{"formula": "MoOCl4 on Zn-precovered Mo(110) (14.3 Zn/nm²)", "case": "1.12 nm² cell", "xc": "optB88-vdW//rev-vdW-DF2", "remark": "the same calculation in rev-vdW-DF2 missed its lab check on clean surfaces", "adsorption energy E_ads (negative = bound) [eV]": -2.62}
{"formula": "gas-phase reaction SiCl3(CH2CH2CH3) + SiH3OSiOSiH3 → SiCl(OSiH3)2(SiCl2(CH2CH2CH3))", "case": "second reactant: a molecular model of a twofold Si, which is a silylene; surface modeled: silica", "xc": "PBE0-D3(BJ)//ωB97X-D3(BJ)", "remark": "not checked against measurements", "H(products) − H(reactants) at 298 K [kJ/mol]": -162.2}
{"formula": "anatase-phase TiO2/HfO2 superlattice with (001) interfaces", "case": "1 and 1 cation planes in turn, stress-free, space group C2, the ideal anatase cell's axes a ≤ b, single domain at 0 K and fixed strain", "xc": "DFT-PBEsol", "remark": "the same calculation in r2SCAN+rVV10 missed its lab check; the cell is polar, so this may be a frozen ferroelectric's response", "secant permittivity along the layer normal between ±1 MV/cm": 23.6, "induced polarization P_ind (1 MV/cm, E ⊥ layers) [μC cm⁻²]": 2.00, "stored energy density at an out-of-plane field of 1 MV/cm [J/cm³]": 1.00}
{"formula": "a-InGaZnO4 (cooling rate 270 K/ps)", "case": "O atom (bonded to 1 In, 1 Ga and 2 Zn; 2.97 Å from the defect) at interstitial H (charge -1; as H on metal; nearest metals Ga at 1.7 Å, In at 2.3 Å, Ga at 2.5 Å, Ga at 2.6 Å and Zn at 3.1 Å)", "xc": "DFT-r2SCAN", "remark": "such values missed their lab check; a learned potential made the glass; usually not the lowest form at this charge", "¹⁷O NMR quadrupolar coupling parameter C_Q [MHz]": 2.32, "quadrupolar asymmetry": 0.89}
{"formula": "barium bismuth antimonide (Ba2BiSb2)", "sg": "Immm, No. 71", "case": "r2SCAN structure, axes a < b < c", "xc": "PBEsol + Boltzmann transport with a constant mean free path", "remark": "the same calculation in r2SCAN missed its lab check; without dispersion, so weakly bound layers or chains may lie too far apart; so anisotropic that a polycrystal's value can lie far from the mean", "single-band carrier concentration at 295 K from the absolute value of the mean RH [×10²² cm⁻³]": 0.570, "Hall mobility per nm of mean free path at 295 K [cm²/(V s)]": 4.02}
{"formula": "yttrium-doped R3m InGaZnO4 with a dopant concentration of 3.1×10²¹ cm⁻³ (25% of the zinc sites)", "case": "crystal with Ga and Zn in separate layers, periodic array of neutral dopants, at the undoped r2SCAN lattice, no spin-orbit coupling", "xc": "HSE06 on r2SCAN geometries", "remark": "not checked against measurements", "Fermi level position above the conduction band edge of the undoped host in the rigid-band approximation (RBA) at the same electron count [eV]": 2.006, "rigid-band density of states at the Fermi level of the undoped host at the same electron concentration [per eV per cm³]": 3.2e+21}
{"formula": "polar orthorhombic (Pca21) ZrO2 with Sc on 3.12% of the cation sites and Cl on 1.56% of the anion sites", "case": "stress-free, one quasi-random Zr31ScO63Cl cell", "xc": "DFT-PBEsol", "⟨ε^S⟩, static relative permittivity": 26.6, "static relative permittivity εr along the long axis a at constant strain": 22.9, "static dielectric tensor component ε22 at constant strain": 28.8, "static relative permittivity εr along the polar c-axis at constant strain": 28.1}
{"formula": "H atom transfer from adsorbed AlH(CH3)2I to the Al-terminated θ-CuAl2(001) surface, leaving Al(CH3)2I*", "xc": "rev-vdW-DF2", "remark": "this method puts whole depositions too far uphill", "energy of reaction with all species adsorbed separately [eV]": 0.17}
{"formula": "Al,Ge-codoped m-ZrO2 (P21/c), 12.5% Al and 6.25% Ge per cation site, compensating V_O on 3.12% of O sites", "case": "stress-free, one quasi-random Zr26Al4Ge2O62 cell", "xc": "r2SCAN+rVV10", "remark": "not checked against measurements", "computed bandgap energy (counting any defect levels) [eV]": 3.92}
{"formula": "P42/nmc tetragonal modification of ZrO2", "case": "clamped to the polar phase's (101) plane at 0% biaxial strain, in its own lowest orientation", "xc": "r2SCAN+rVV10", "average Bader charge of Zr [e]": 2.70, "average Bader charge of O [e]": -1.35}
{"formula": "amorphous SiO2 with 4.1 OH per nm²", "case": "H2 adsorbed on a full inhibitor layer of methanesulfonic acid (bound by MeSO3H + OH* → CH3SO3* + H2O; 3.4 per nm²), 1.45 nm² cell", "xc": "transition-state theory on optB88-vdW//r2SCAN+rVV10", "remark": "r2SCAN+rVV10 missed its lab check on layers' densities and losses; one patch of a glass that a learned potential made; the slab has a lower form", "Arrhenius activation energy of molecular desorption at 250 °C [eV]": 0.06, "lg(k_des/s⁻¹), molecular desorption, T = 150 °C": 12.0, "lg(k_des/s⁻¹), molecular desorption, T = 250 °C": 12.2, "lg(k_des/s⁻¹), molecular desorption, T = 350 °C": 12.3, "lg(k_des/s⁻¹), molecular desorption, T = 450 °C": 12.3}
{"formula": "C (carbon)", "sg": "Fd-3m, No. 227", "case": "Ge_C–V_C, net spin 2 μB at charge 0 and 1 μB at charge -1", "xc": "HISS", "remark": "such values missed their lab check", "classical (Franck-Condon) emission energy for radiative electron capture at charge 0 [eV]": 3.59, "vertical absorption energy for exciting an electron from the defect at charge -1 to the conduction band [eV]": 3.89, "vertical optical emission energy, defect to valence band, charge -1 before capture [eV]": 2.13, "vertical excitation energy from the VBM to the defect level, initial charge state 0 [eV]": 2.43}
{"formula": "a 5-atom Au cluster on bare ZrN(100)", "case": "unreacted with the surface", "xc": "RPBE", "remark": "the same calculation in r2SCAN+rVV10 missed its lab check; a larger cell may hold a lower, longer shape; the program warned about an electronic state", "energy of the heaped or upright form less the flat-lying form [eV]": 0.87}
{"formula": "Al(CH3)3 adsorbed on Al/Ni-terminated NiAl(110) precovered with 0.6 iPr-amd per nm²", "case": "1.64 nm² cell, iPr-amd: N,N'-diisopropylacetamidinate", "xc": "optB88-vdW//rev-vdW-DF2", "remark": "the same calculation in rev-vdW-DF2 missed its lab check on clean surfaces; the clean surface's cell may differ in width", "weakening of adsorption relative to the clean surface (positive if weaker) [eV]": -0.09}
{"formula": "gaseous Ge(NMe2)", "case": "name: (dimethylamido)germanium", "xc": "ωB97M-V//ωB97X-D3(BJ)", "remark": "a ground state's spin is unsure", "germanium 4p content of the orbital containing the added electron in the relaxed negative ion [%]": 86, "nitrogen 2p content of the orbital containing the added electron in the relaxed negative ion [%]": 8, "r_rms (added-electron orbital, anion at its optimized geometry) [Å]": 2.3}
{"formula": "a-InGaZnO (In:Ga:Zn = 2:2:1)", "case": "O atom (bonded to 3 Ga; 3.86 Å from the defect) at interstitial H (charge -1; as a hydroxyl; nearest metals Zn at 2.3 Å, Ga at 2.4 Å, Ga at 2.4 Å, In at 2.8 Å and In at 2.9 Å)", "xc": "DFT-r2SCAN", "remark": "such values missed their lab check; a learned potential made the glass; it may ionize in a larger cell; metals trap two of the electrons, and in HSE06 such forms are almost never as stable as charge +1", "¹⁷O NMR quadrupolar coupling parameter C_Q [MHz]": 4.16, "quadrupolar asymmetry": 0.04}
{"formula": "Ca-Si co-doped wurtzite Al0.75Sc0.25N with 4.17% Ca and 4.17% Si on the cation sites", "case": "stress-free, one quasi-random Al32Sc12Si2Ca2N48 cell", "xc": "r2SCAN+rVV10", "effective coordination number of Al": 3.9, "average first-shell bond length of Al [Å]": 1.902, "effective coordination number of Si": 3.9, "average first-shell bond length of Si [Å]": 1.778, "effective coordination number of Sc": 4.0, "average first-shell bond length of Sc [Å]": 2.078}
{"formula": "dissociation of Ta((CH3)3CN)(NH2)* into Ta(NH2)* and (CH3)3CN* on N-terminated ε-TaN(10-11)", "xc": "rev-vdW-DF2", "remark": "this method puts whole depositions too far uphill", "energy of reaction with all species adsorbed separately [eV]": 0.22}
{"formula": "diamond cubic silicon", "sg": "Fd-3m, No. 227", "case": "C_Si–O_i, in its lowest form at each charge", "xc": "DD-r2SCAN", "algebraically smallest eigenvalue of Pij, the elastic dipole tensor, in the 0 charge state (positive if the crystal expands) [eV]": -13.8, "P2 (q = 0), elastic dipole tensor eigenvalue with P1 ≤ P2 ≤ P3 (positive for expansion) [eV]": -12.8, "largest principal value of the elastic dipole tensor in charge state 0 (positive for lattice expansion) [eV]": 1.1}
{"formula": "SiO2/4H-SiC (polar faces, model 4)", "case": "C atom (bonded to 1 H at 1.09 Å and 3 C at 1.64 Å; 0.9 Å into the 4H-SiC from the interface at the Si face (0001) of 4H-SiC) in a stack", "xc": "r2SCAN ΔSCF on HSE06 geometries", "remark": "atoms' shifts narrowly missed their lab check; one small model of the interface", "C 1s chemical shift from the average binding energy in the bulk-like region of the 4H-SiC [eV]": 2.78}
{"formula": "amorphous Ga-Zn oxide (Ga:Zn = 2:1)", "case": "O atom (bonded to 3 Ga at 1.84 to 1.88 Å), defect-free, quenched sample 1", "xc": "HSE06 on r2SCAN geometries", "remark": "such values missed their lab check; a learned potential made the glass", "¹⁷O NMR quadrupolar coupling parameter C_Q [MHz]": 5.82}
{"formula": "wurtzite gallium(III) nitride", "case": "As_N–F_N, in its lowest form at each charge", "xc": "DD-r2SCAN", "remark": "not checked against measurements", "lowest diagonal component of the elastic dipole tensor in its principal axes, for charge state +2 and a Fermi level at the valence band edge (positive if it swells the crystal) [eV]": 23.2, "elastic dipole P_mid (intermediate eigenvalue, positive for outward expansion of the crystal), charge +2, EF = VBM [eV]": 31.5, "P1 in the +2 charge state for EF = Ev (elastic dipole principal values ordered P1 ≥ P2 ≥ P3, positive for dilatation of the crystal) [eV]": 34.4}
{"formula": "unsupported (101) slab of rutile TiO2 (space group P42/mnm) containing 2 cation layers", "case": "bare", "xc": "r2SCAN+rVV10", "remark": "this method missed its lab check", "relative change in interlayer spacing from the bulk value for cation layers 1 and 2 (layer 1 at the surface, mean of the two faces) [%]": -9.5}
{"formula": "amorphous oxide of In and Zn in the atomic ratio 1:3", "case": "O atom (bonded to 1 In and 3 Zn; 2.56 Å from the defect) at interstitial H (charge +1; as a hydroxyl; nearest metals Zn at 2.2 Å, Zn at 2.3 Å, In at 2.7 Å, In at 2.8 Å and Zn at 2.9 Å)", "xc": "LAK on r2SCAN geometries", "remark": "such values missed their lab check; a learned potential made the glass", "¹⁷O NMR quadrupolar coupling parameter C_Q [MHz]": -2.64}